Simulation summary

Calculations on In$_3$Zn$_3$Co$_3$Zr$_2$Hf in Imm2, no. 44 (under biaxial strain of +1% in the (001) plane) with GGA-PBEsol yield an elastic strain energy of 0.996 meV atom⁻¹ and a ⟨σ$_∥$⟩ (tension positive) of 1.029 GPa.